Calculated properties

| Compound | Case | Functional | Remark | Defect level (0/-1) above E_V of 4H-SiC [eV] |
|---|---|---|---|---|
| carbon interstitial (C_i) in the vicinity of the SiO2–4H-SiC(11-20) interface | in amorphous SiO2, 2.2 Å from interface 1, coordinated by 1 O and 1 Si in charge state +2 and by 1 O and 2 Si in charge state -2 | r2SCAN meta-GGA | one site in one model; one charge is only metastable; includes a wider rearrangement of the stack; the same calculation in HSE06 missed its lab check | 2.93 |